First-principles data

SbB7N8 (space group Cm), +1.5% uniaxial strain along [010] by PBE+D3(BJ) -> a-axis length 16.51 angstrom, unit-cell parameter b 2.597 angstrom, c lattice constant 8.715 angstrom, density 2.796 g/cm3, mean nearest-neighbour (NN) spacing 1.487 angstrom, minimum first-shell coordination distance d_min of B 1.429 angstrom
C2 Hf1 Si1 (space group P6₃mc, hexagonal), -0.8% (0001) biaxial strain by GGA-PBE -> a-axis length 3.288 angstrom, c lattice constant 11.25 angstrom, density 7.267 g/cm3, mean nearest-neighbour (NN) spacing 1.975 angstrom, minimum first-shell coordination distance d_min of Si 1.905 angstrom, largest Si–ligand distance in the first coordination shell 1.984 angstrom